PBEsol gives ordered Sn₀.₃₇₅Ge₀.₆₂₅ (P4̄3m, #215) a formation energy from the elements of 0.04 eV atom⁻¹.

TM predicts that HfPt2Cu (I4/mmm) has a formation energy from the elements of -0.85 eV atom⁻¹.

HSE06 gives SrCaZn₂Cl₈ (I4̄, #82) a formation energy from the elements of -1.95 eV atom⁻¹.

WC gives Cs2K3NaH4Br2 (Amm2) (remark: doubtful: it includes the strain energy of another functional's geometry) a formation energy from the elements of -0.73 eV atom⁻¹.